Simulation summary

Crystal; Case; Theory; Remark; log₁₀ of the equilibrium fractional surface coverage of the undissociated molecule at 250 °C, reactions excluded
OH-terminated amorphous SiO2 (4.1 OH nm⁻²); GeCl4 adsorbed, A = 1.45 nm², P = 10 Pa; transition-state theory on r2SCAN+rVV10; "not checked against measurements; one patch of a glass that a learned potential made; the reference surface relaxed to a lower form; the slab has a lower form"; -6.9